Calculated properties

Calculations on cubic lanthanum aluminate ((111) biaxial strain, ε = +1%) with HSE06@PBE yield a calculated band gap of 5.11 eV. Experiment gives unstrained LaAlO3 (perovskite, R-3c) a band gap of 5.6 eV.

Calculations on Ru (ruthenium) (under biaxial strain of -3.6% in the (11-20) plane, other dimensions fixed) with DFT-r2SCAN (remark: without LO-TO splitting) yield a highest zone-center phonon of 332 cm⁻¹.

Calculations on HfTa3Si4 (Pmm2) with MACE-MPA-0 (machine-learned potential) yield a volume of 16.2 Å³ per atom.

With DFT-PBEsol, we obtain for tetragonal ordered Ge2.5Si0.5N4 (I-4, tetragonal) a lattice constant a of 6.770 Å, a lattice constant c of 6.712 Å, a density of 5.434 g/cm³, a mean distance to the nearest neighbour of 1.806 Å, a shortest distance from N to its first shell of neighbours of 1.756 Å and a longest distance from N to its first shell of neighbours of 1.862 Å.

Calculations on orthorhombic Hf2PbSiO8 (Imm2, orthorhombic) with HSE06@PBE yield a calculated band gap of 2.72 eV.

With DFT-PBEsol, we obtain for trigonal Ga2NAs (P3m1, trigonal) ((0001) biaxial strain, ε = -1.2%) a volume of 16.3 Å³ per atom.

Calculations on tetragonal SnNiCoSi (P4mm, tetragonal) ((001) biaxial strain, ε = -1.5%) with DFT (LDA) (remark: doubtful) yield a density of states within about 0.2 eV of the Fermi level of 0.523 states/eV per atom.

Calculations on rhombohedral CrCo5O8 (R-3m, rhombohedral) with DFT-r2SCAN yield a magnetic moment of 0.00 μB per atom.